According to r²SCAN, BaIr<sub>4</sub>Si<sub>4</sub> in I4/m has an elastic constant (C16) of -8.7 GPa.
According to r²SCAN, Mg2MnRh5B2 in P4/mbm has a mean Bader basin volume (Mg) of 5.3 Å³, a mean Bader basin volume (Mn) of 10.8 Å³, a mean Bader basin volume (Rh) of 18.5 Å³ and a mean Bader basin volume (B) of 7.2 Å³.
At the r²SCAN+rVV10 level, Au<sub>3</sub>TiTe<sub>4</sub> in P-43m shows an interband ε2 (3 eV) of 5.9 and an interband ε2 (5 eV) of 5.3.
According to r²SCAN, Nb<sub>2</sub>W<sub>3</sub>B<sub>2</sub> in C2/m has a permittivity at 633 nm (ε1) of 0.79 and a permittivity at 633 nm (ε2) of 26.
According to r²SCAN, NiCu<sub>5</sub>Zn<sub>4</sub> in P4/mmm has a mean Bader charge (Ni) of -0.09 e, a mean Bader charge (Cu) of -0.13 e and a mean Bader charge (Zn) of 0.19 e.
According to r²SCAN, Ni2Cu2Zn3 in Cmmm has a volume of 12.0 Å³ per atom.
According to r²SCAN+rVV10, PdSeI2 in P-1 has a field gradient Vzz (Se) of 34.8 ×10²¹ V/m² and a field gradient's asymmetry (Se) of 0.09.
According to HSE06, Ba7Bi4O in C2/m has a calculated least direct gap of 1.38 eV, a calculated band gap with spin-orbit coupling of 1.08 eV and a calculated least direct gap with spin-orbit coupling of 1.11 eV.